We ran HSE06 on a (11-20)-oriented surface of CsYMnBr6 (space group P312) (3.5-Å-thick slab) and found that its net spin moment is 0.56 μB per atom.
When a (001) film of Ru2Co3 (about 13 Å thick ({110} on the underlying cubic axes), with Ir for the outermost Ru) is calculated with PBEsol, the net spin moment is 0.99 μB per atom.